Calculated properties

## Cl-elimination step SiCl3N(C(CH3)(NCH3))(CH3)(ad) → SiCl2N(C(CH3)(NCH3))(CH3)(ad) + Cl(ad) on the Co/Si termination of CoSi2(110)
optB88-vdW//rev-vdW-DF2 results
remark: the same calculation in rev-vdW-DF2 missed its lab check; a lower, chelated state may have been missed; the saddle is mainly another motion than the bond's breaking
E_TS − E_IS, with the adsorbed reactant as initial state: 0.47 eV

## transition state of the gas-phase reaction CoCp(CO)2 + SiF(OSiH3)3 → CoF(CO)2 + Si(OSiH3)3(cyclo[CHCHCHCHCH]), singlet path, step 1 of 2; second reactant: a molecular model of a fluoride; surface modeled: silica
ωB97X-D3(BJ) results
remark: another of the model's groups binds in the highest saddle, which may lie too low
Co–C separation for the bond that undergoes scission in the reaction: 2.05 Å
Mayer bond order (MBO) of the Co–C bond cleaved during the reaction: 2.18
Si–F separation for the bond that undergoes scission in the reaction: 1.78 Å
Mayer bond order (MBO) of the Si–F bond cleaved during the reaction: 0.71
Co-F internuclear distance for the bond formed in going from reactants to products: 2.23 Å
Mayer bond order for the cobalt–fluorine bond established in the course of the reaction: 0.20

## non-crystalline Al2SiO5, reaction Al-O + NH3 → Al-NH2 + H-O of one molecule with one Al-O bond, reaction at one typical 1.8 Å bond, where the attacked Al has 4 O ligands and the departing O binds 1 Si and 2 Al at 92° and 138° to that bond
rev-vdW-DF2 on r2SCAN+rVV10 geometries results
remark: not checked against measurements; a learned potential made the glass; other bonds change too; the search is unsure in glasses with a metal
encounter complex energy relative to the infinitely separated molecule and glass: -0.04 eV

## otherwise H-covered Si(110), band of the antisymmetric Ge-H stretch of GeH3 bonded to Si (2 modes per cell) at the reacting site after the step Ge2H6(g) → GeH3* + GeH3* (at two top atoms that face each other across a trough (bare Si and bare Si)), 1.3 nm² cell
PBEsol results
remark: the product may have lower forms
average length of the stretching bonds: 1.535 Å

## HF-mediated Si–O bond scission in the SiO2 model cluster Si(OH)3-OSi(OH)3 in water, 4 added explicit waters, c(etchant) = 1 mol/L, associative path instead of the lowest path located
r2SCAN-D4/SMD//B3LYP-D4 results
remark: this method missed its lab check
Gibbs free energy barrier at 25 °C (largest rise from the reactants or any preceding minimum): 52.6 kJ mol⁻¹

## ordered Hf0.5Zr0.5O2 [P2_1, No. 4], Gd_Hf, ordered alloy
HSE06 results
remark: the host's gap may be too narrow; not checked against measurements; 4f levels left out
ε(−/+) − E_v: 0.85 eV
E_c − ε(−/+): 4.89 eV

## Al(N(CH3)2)(C2H5)2* → Al(C2H5)2* + N(CH3)2* on the Al-terminated D0_23-ZrAl3(110) surface
rev-vdW-DF2 results
remark: a stray imaginary mode, so a lower structure may lie near; a reactant or product has no intact minimum; further bonds break past the saddle
TS Al···N distance (bond cleavage): 3.05 Å
imaginary frequency of the transition state (magnitude, rigid slab): 133 cm⁻¹
net charge on the adsorbate at the saddle point (Bader partitioning): -1.32 e
ΔZPE‡ (forward): -0.05 eV

## polar orthorhombic (Pca21) HfO2 with Sr on 6.25% of the cation sites and W on 6.25% of the cation sites, stress-free, one quasi-random Hf28Sr2W2O64 cell, uniform polarization reversal with the polar and spacer layers swapping roles
PBEsol results
remark: not checked against measurements; another path to the same state is lower
switching barrier E_b: 51.5 meV per formula unit

## 4H-carborundum [P6_3mc, No. 186], Pt_Si, 4H polytype, charge -1, spin 3/2, on the hexagonal site of Si, about C3v symmetry, nucleus: Pt with 4 C at 2.07 to 2.09 Å, part of the defect and with the most spin
r2SCAN on HSE06 geometries results
remark: transition-metal guests' couplings missed their lab check; much of the isotropic part may be the PAW potential's error; the orbital term is left out, and may be large; in a test radical the isotropic part was over 25% off the all-electron value
A_iso(¹⁹⁵Pt): -407 MHz

## the gas-phase ion-pair formation e⁻ + BMe2(dmae) → BMe(dmae)⁺ + CH3⁻ + e⁻, dmae: 2-dimethylaminoethoxo
B2GP-PLYP-D3(BJ)//ωB97X-D3(BJ) results
remark: not checked against measurements
thermodynamic threshold (T = 0 K): 7.71 eV

## gaseous SbCl3(SMe2), name: trichloro(dimethyl sulfide)antimony
G0W0@ωB97X-D3(BJ)//ωB97X-D3(BJ) results
remark: not checked against measurements
binding energy of occupied level 14, counted from the highest, with levels of like energy grouped: 23.4 eV
binding energy of occupied level 15, counted from the highest, with levels of like energy grouped: 24.4 eV
binding energy of occupied level 16, counted from the highest, with levels of like energy grouped: 25.5 eV
binding energy of occupied level 17, counted from the highest, with levels of like energy grouped: 25.7 eV

## a-InGaZnO (In:Ga:Zn = 1:1:4), O atom (bonded to 2 Ga and 1 Zn; 2.83 Å from the defect) at an O vacancy holding two H (charge +2; as one H on metal and a hydroxyl; the missing O was bonded to 1 In, 1 Ga and 2 Zn; nearest metals Ga at 1.9 Å, Zn at 2.0 Å, In at 2.6 Å, Ga at 3.3 Å and Zn at 3.5 Å)
r²SCAN results
remark: not checked against measurements; a learned potential made the glass; the structure isn't a minimum in HSE06; without the cell's charged background, about 0.2 eV higher per unit of positive charge; with the core hole its sign may differ
initial-state contribution to the O 1s binding energy shift from the average over O atoms in the defect-free film: 0.00 eV
initial-state O 1s core-level shift (CLS) from the same atom's binding energy in the pristine structure: 0.18 eV

## aluminum-doped tetragonal ZrO2 (space group P42/nmc) with Al on 12.5% of its cation sites and compensating vacancies on 3.12% of its O sites, film constrained in plane to the (111) net of the polar phase, biaxially strained by +2%, own lowest-energy orientation, alloy modeled by one Zr28Al4O62 SQS
HSE06 on r2SCAN+rVV10 geometries results
remark: not checked against measurements; the polar phase is strongly distorted; the tetragonal cell is distorted, and is tetragonal only on average
energy of the highest filled state with respect to the polar Pca2_1 film's, with the anions as the alignment reference: 0.00 eV
ΔE_CBM vs polar Pca21 film (anion alignment): 0.01 eV

## arsenic vacancy near the interface of (110)-oriented In0.5Ga0.5As with Al2O3, depth 9.1 Å into In0.5Ga0.5As from interface 2 (bottom In0.5Ga0.5As(110)/Al2O3 interface), bonded to 2 Ga and 2 In
HSE06 results
remark: one site in one model; shallow levels aren't counted
lowest-energy charge state over the entire In0.5Ga0.5As bandgap: 1 e

## bixbyite yttrium sesquioxide, Co_Y, charge -2, spin 1, on the Y site with 6 O at a mean 2.28 Å, about C1 symmetry, nucleus: Co with 3 O at 2.01 to 2.09 Å, part of the defect and with the most spin
HSE06 results
remark: transition-metal guests' couplings missed their lab check; the orbital term is left out, and may be large
cobalt-59 hyperfine interaction tensor eigenvalue closest to zero: -282 MHz
intermediate-magnitude principal value of the ⁵⁹Co hyperfine tensor: -301 MHz
largest-magnitude ⁵⁹Co principal HFCC A_ii: -469 MHz
core-polarization contribution to the isotropic hyperfine coupling of ⁵⁹Co: -282 MHz

## alpha-Al2O3 [R-3c], Mg on Al's site next to N on O's site, charge +2, C1 symmetry, atom: the defect's Mg, with 5 O and 1 N as neighbours
r²SCAN results
maximum eigenvalue of the atom's 3×3 on-site Hessian block (all other atoms frozen): 25.2 eV/Å²
self-force constant along the middle principal axis with the rest of the lattice frozen: 13.3 eV/Å²
on-site force constant along the softest direction (all other atoms fixed): 12.7 eV/Å²